Mo substituting for one Ir atom 4.6 Å beneath the stepped Ir(211) surface
functional: rev-vdW-DF2
vertical position of Mo above the clean surface's outermost atoms: -4.59 angstrom
Mo off-centering distance: 0.01 angstrom
shortest d(Mo–Ir): 2.70 angstrom
net Bader charge of Mo: 1.07 e
greatest distance moved by a host atom: 0.03 angstrom

Mo in place of one Si atom 6.1 Å below the Si-terminated CoSi2(111) surface
functional: rev-vdW-DF2
vertical position of Mo above the clean surface's outermost atoms: -6.06 angstrom
Mo off-centering distance: 0.03 angstrom
shortest d(Mo–Co): 2.32 angstrom
shortest d(Mo–Si): 2.69 angstrom
net Bader charge of Mo: 0.67 e
greatest distance moved by a host atom: 0.12 angstrom

Mo in place of one Cu atom in the top plane of the Cu(110) surface
functional: rev-vdW-DF2
remark: magnetic, but relaxed without spin
vertical position of Mo above the clean surface's outermost atoms: 0.10 angstrom
Mo off-centering distance: 0.10 angstrom
shortest d(Mo–Cu): 2.54 angstrom
net Bader charge of Mo: 0.40 e
greatest distance moved by a host atom: 0.03 angstrom

Si-terminated MnP-type RhSi(011) with Mo substituted for one Rh atom 3.3 Å below the surface, axes chosen so that b < a < c
functional: rev-vdW-DF2
vertical position of Mo above the clean surface's outermost atoms: -3.19 angstrom
Mo off-centering distance: 0.15 angstrom
shortest d(Mo–Si): 2.49 angstrom
shortest d(Mo–Rh): 2.84 angstrom
net Bader charge of Mo: 0.30 e
greatest distance moved by a host atom: 0.10 angstrom

Mo in place of one Rh atom 1.8 Å below the Rh(100) surface
functional: rev-vdW-DF2
vertical position of Mo above the clean surface's outermost atoms: -1.75 angstrom
Mo off-centering distance: 0.07 angstrom
shortest d(Mo–Rh): 2.59 angstrom
net Bader charge of Mo: 1.01 e
greatest distance moved by a host atom: 0.02 angstrom

Mo in place of one N atom 4.3 Å below the TiN(100) surface, Mo relaxes off the site
functional: rev-vdW-DF2
vertical position of Mo above the clean surface's outermost atoms: -4.68 angstrom
Mo off-centering distance: 0.93 angstrom
shortest d(Mo–Ti): 2.21 angstrom
shortest d(Mo–N): 2.23 angstrom
net Bader charge of Mo: -0.39 e
greatest distance moved by a host atom: 0.55 angstrom

one molybdenum atom incorporated on the rhodium sublattice of RhAl at 0.2 Å below the Al/Rh-terminated (110) face
functional: rev-vdW-DF2
vertical position of Mo above the clean surface's outermost atoms: 0.04 angstrom
Mo off-centering distance: 0.23 angstrom
shortest d(Mo–Al): 2.64 angstrom
shortest d(Mo–Rh): 2.95 angstrom
net Bader charge of Mo: -0.91 e
greatest distance moved by a host atom: 0.07 angstrom

one molybdenum atom incorporated on the cobalt sublattice of CoAl at 0.2 Å below the Al/Co-terminated (110) face
functional: rev-vdW-DF2
vertical position of Mo above the clean surface's outermost atoms: 0.08 angstrom
Mo off-centering distance: 0.28 angstrom
shortest d(Mo–Al): 2.57 angstrom
shortest d(Mo–Co): 2.75 angstrom
net Bader charge of Mo: -1.20 e
greatest distance moved by a host atom: 0.15 angstrom

Al-terminated Al₃Ti(110) surface with one Al atom at 5.4 Å depth replaced by Mo
functional: rev-vdW-DF2
vertical position of Mo above the clean surface's outermost atoms: -5.33 angstrom
Mo off-centering distance: 0.03 angstrom
shortest d(Mo–Al): 2.72 angstrom
shortest d(Mo–Ti): 2.81 angstrom
net Bader charge of Mo: -1.45 e
greatest distance moved by a host atom: 0.06 angstrom

one molybdenum atom incorporated on the silicon sublattice of CoSi at 4.4 Å below the Co/Si-terminated (100) face
functional: rev-vdW-DF2
vertical position of Mo above the clean surface's outermost atoms: -4.30 angstrom
Mo off-centering distance: 0.15 angstrom
shortest d(Mo–Co): 2.38 angstrom
shortest d(Mo–Si): 2.68 angstrom
net Bader charge of Mo: 0.66 e
greatest distance moved by a host atom: 0.26 angstrom

Mo in place of one Ru atom 2.1 Å below the Ru(0001) surface
functional: rev-vdW-DF2
vertical position of Mo above the clean surface's outermost atoms: -2.01 angstrom
Mo off-centering distance: 0.04 angstrom
shortest d(Mo–Ru): 2.58 angstrom
net Bader charge of Mo: 0.82 e
greatest distance moved by a host atom: 0.03 angstrom

substitutional Mo at the Al site 2.5 Å below the Al/Sc-terminated Al₃Sc(111) surface
functional: rev-vdW-DF2
vertical position of Mo above the clean surface's outermost atoms: -2.51 angstrom
Mo off-centering distance: 0.01 angstrom
shortest d(Mo–Sc): 2.81 angstrom
shortest d(Mo–Al): 2.82 angstrom
net Bader charge of Mo: -1.12 e
greatest distance moved by a host atom: 0.14 angstrom